First-principles data

Formula	Space group	Case	Method	Remark	Result
orthorhombic CdSiPAs	I212121	Sn-on-Si substitution (Sn_Si), 1 in every 10 substituted	HSE06 hybrid DFT	-	calculated widest gap near the Fermi level 1.838 eV; calculated gap between filled and empty levels 1.838 eV
La4GeAsS2	P2/m	-	DFT (PBEsol)	-	density of states within about 0.4 eV of the Fermi level 0.327 states/eV per atom
Mg2TaN3	-	(100) slab, thickness ≈ 10 Å, indexed as {11-20} in the underlying hexagonal cell	HSE06 hybrid DFT	-	calculated band gap 3.75 eV
triclinic Y3RhSi3	P-1	Bi-on-Si substitution (Bi_Si) (next to 1 Rh, 1 Si and 7 Y), 1 in every 12 substituted	r2SCAN meta-GGA	-	lattice constant a 4.247 Å; lattice constant b 5.737 Å; lattice constant c 13.02 Å; mean distance from the doped site to its 9 nearest neighbours 3.051 Å; change in volume per atom 2.496 %
YFeF6	C2/m	-	HISS	-	largest spin moment on one atom 4.308 μB
rhombohedral SrCa3Pt2Pd	R3m	-	PET-OMat-S (machine-learned potential)	-	volume 25.6 Å³/atom
TlAsF6	R-3	(11-20) surface, 7.6 Å film	DFT (PBEsol)	-	electron affinity 4.45 eV
orthorhombic TiWO4	Pnc2	-	OFR2	-	calculated band gap 0.00 eV
triclinic NaPSe3	P-1	(100)-oriented surface, 11.8 Å thick film	r2SCAN meta-GGA	-	electron affinity 4.18 eV
orthorhombic silver(I) dicyanamide (AgC2N3)	Pnma	Te-on-Ag substitution (Te_Ag), 1 in every 8 substituted	HSE06 hybrid DFT	doubtful: the run may have ended in a false, metastable or unconverged electronic or spin state	calculated widest gap near the Fermi level 3.046 eV; calculated gap between filled and empty levels 0.000 eV; largest spin moment on one atom 0.216 μB
monoclinic LiAg2VS3Se	Cm	-	HSEsol	-	median energy of the optical transitions 5.516 eV
NiTi	Pnma	-	r2SCAN meta-GGA	-	density of states within about 0.2 eV of the Fermi level 0.765 states/eV per atom
monoclinic Cu8Pt3	C2/m	-	EAM (force field)	-	volume 11.9 Å³/atom
tetragonal Sc4MnAl3	P4/mmm	-	PET-OMat-S (machine-learned potential)	doubtful: it relaxed to a cell whose proportions differ from the given one's by over 8%	volume 18.5 Å³/atom
cubic Sc4P3Se	Pm-3m	-	MACE-MPA-0 (machine-learned potential)	-	volume 19.0 Å³/atom
Y8Pt3PSe4	R-3m	neutral P-on-Pt antisite, 32-atom cell, from the pure elements	HSE06 hybrid DFT	doubtful: it includes the strain energy of another functional's geometry	formation energy -1.55 eV